Simulation summary

MoO8Re3 [P2] / linear response in PBEsol / electron-phonon coupling λ: 0.22